Simulation summary

Q: What does PET-OMat-S (machine-learned potential) give for cubic Mg2ScPd [F-43m]?
A: The V/N is 19.0 Å3/atom.

Q: What does MGGAC give for bismuth at the hafnium position (site 3 of 5) in tetragonal ordered Hf2.5Zr0.5VN4 [P4mm] (10% Bi)?
A: The DOS within ~0.4 eV of E_F is 0.324 states/eV per atom, the spin polarisation in the vicinity of the Fermi level is 28.13 %, the total spin moment m_s of the cell is 7.548 μB and the maximum local spin moment is 1.853 μB.

Q: What does r²SCAN+rVV10 give for the (001) surface of Mn3P [Cmcm] (5.2 Å film) (remark: not the ground state)?
A: The net magnetization is 2.83 μB per atom.

Task: estimate the r²SCAN+SOC result for niobium at the scandium position in cubic Sc2Ir6B [Fm-3m] (1 in 8).
Answer: DOS within ~0.4 eV of E_F 0.415 states/eV per atom

Q: What does HSE06 give for the neutral copper vacancy in CuAl2O4 spinel (28-atom cell)?
A: The total spin moment m_s of the cell is 5 μB and the maximum local spin moment is 0.851 μB.

Task: estimate the HSE06 result for the neutral nitrogen vacancy (next to 1 Hf and 5 Zr) in tetragonal ordered Hf0.4Zr0.6N [I4/mmm] (50-atom cell).
Answer: DOS within ~0.4 eV of E_F 0.261 states/eV per atom

Q: What does r2SCAN give for a film, in (100) orientation, of Fe2Pd8Ag (about 13 Å thick (on the ordered crystal's own axes))?
A: The net magnetization is 0.85 μB per atom.

Q: What does PBEsol give for the (100) surface of RbLiO [Pnma] (9.7 Å film)?
A: The E_vac − E_VBM is 2.44 eV.

Task: estimate the rev-vdW-DF2 result for the neutral palladium vacancy (site 3 of 4) in tetragonal MgTi2Pd9 [P4/mmm] (48-atom cell).
Answer: DOS within ~0.4 eV of E_F 0.600 states/eV per atom

Task: estimate the PBEsol result for trigonal PtCoGe [P3m1].
Answer: K_0 165 GPa

Q: What does r²SCAN+D3(BJ) give for neutral interstitial nitrogen in monoclinic Ga6AlN7 [Cm] (28-atom cell, from the pure elements)?
A: The E_f is 4.59 eV.

Task: estimate the N12-SX result for tetragonal ordered HgS0.5Te0.5(110) surface [I-42d] (4.4 Å film).
Answer: calculated bandgap 1.99 eV

Q: What does vdW-DF2 give for neutral hydrogen in an interstitial position in monoclinic Zn6S5Se [Cm] (36-atom cell) (remark: doubtful: the moment doesn't fit the electron count, so bands are partly filled on this k-mesh)?
A: The total spin moment m_s of the cell is 0.889 μB and the maximum local spin moment is 0.219 μB.

Task: estimate the HSEsol+SOC result for Ba2Ag [I4/mmm].
Answer: DOS within ~0.2 eV of E_F 0.872 states/eV per atom and Fermi velocity averaged over the Fermi surface 4.366 10⁵ m/s

Task: estimate the r²SCAN+SOC result for tetragonal Mg5Pt3(101) surface [I4/mcm] (9.4 Å film) (remark: doubtful: it includes the strain energy of another functional's geometry).
Answer: γ_surf 1.12 J/m2

Q: What does PBEsol give for monoclinic Co2Pt2Ni5(001) surface [C2/m] (10.8 Å film)?
A: The DOS within ~0.2 eV of E_F is 1.354 states/eV per atom, the spin polarisation in the vicinity of the Fermi level is -69.07 % and the maximum local spin moment is 2.016 μB.

Task: estimate the r²SCAN+rVV10 result for rhenium at the iron position in alpha-BiFeO3 (1 in 8) (remark: doubtful: the moment doesn't fit the electron count, so bands are partly filled on this k-mesh).
Answer: total spin moment m_s of the cell 2.295 μB and maximum local spin moment 3.853 μB

Task: estimate the SCAN+rVV10 result for the neutral aluminum vacancy (next to 10 Al and 2 Ge) in tetragonal Al8Ge [I4/mmm] (27-atom cell).
Answer: DOS within ~0.4 eV of E_F 0.405 states/eV per atom

Q: What does PBEsol give for the neutral titanium vacancy in tetragonal Fr4TiSe4 [I-42m] (36-atom cell)?
A: The total spin moment m_s of the cell is 4 μB and the maximum local spin moment is 0.766 μB.

Task: estimate the r2SCAN result for monoclinic FeCo4Ni8(100) surface [C2/m] (3.9 Å film).
Answer: net magnetization 1.32 μB per atom

Q: What does SOGGA give for selenium at the arsenic position (site 3 of 5) in monoclinic Ga7P2As5 [Cm] (1 in 10)?
A: The calculated largest eigenvalue gap in the neighborhood of the Fermi level is 0.628 eV and the calculated energy of the lowest unoccupied state relative to the highest occupied state is 0.000 eV.

Task: estimate the HSE06+D3 result for a 2D slab of monoclinic ZrBrCl [P21/m] (2 layers).
Answer: calculated smallest valence-to-conduction band gap at the same k-point 1.034 eV and hole effective mass (harmonic mean over directions) 0.892 mₑ

Task: estimate the PBEsol result for tetragonal FeRh2Ge(100) surface [I4/mmm] (5.9 Å film).
Answer: net magnetization 0.94 μB per atom

Q: What does PBEsol give for monoclinic SrZn2F6(010) surface [C2/m] (8.0 Å film)?
A: The E_vac − E_CBM is 2.93 eV.

Q: What does r²SCAN+SOC give for bismuth at the selenium position in trigonal Nb2Pt3S8Se2 [P-3m1] (1 in 6)?
A: The DOS within ~0.4 eV of E_F is 0.332 states/eV per atom.

Task: estimate the LDA result for antimony at the phosphorus position (next to 3 Al and 1 In) in orthorhombic ordered In0.25Al0.75P0.75As0.25 [Amm2] (1 in 12).
Answer: calculated largest eigenvalue gap in the neighborhood of the Fermi level 0.961 eV and calculated energy of the lowest unoccupied state relative to the highest occupied state 0.961 eV

Q: What does LDA give for tetragonal Zr3Ti2Zn(110) surface [P4/mmm] (4.3 Å film)?
A: The DOS within ~0.2 eV of E_F is 1.149 states/eV per atom.

Q: What does r²SCAN+SOC give for calcium at the strontium position in orthorhombic Sr2MgGa3Al4 [C222] (1 in 6)?
A: The DOS within ~0.4 eV of E_F is 0.241 states/eV per atom.

Q: What does PBEsol give for barium at the yttrium position in beta-Y2Si2O7 (1 in 6)?
A: The energy of substitution is 4.51 eV.

Q: What does HSE06 give for Pd3Se8 [R-3]?
A: The DOS within ~0.4 eV of E_F is 0.443 states/eV per atom.

Task: estimate the r2SCAN result for tetragonal Pb4MgSeS4 [I4/m] (remark: doubtful).
Answer: hole effective mass (harmonic mean over directions) 0.402 mₑ

Task: estimate the r2SCAN result for the (101) surface of Hf4IrAs [P4/mcc] (6.3 Å film).
Answer: γ_surf 1.86 J/m2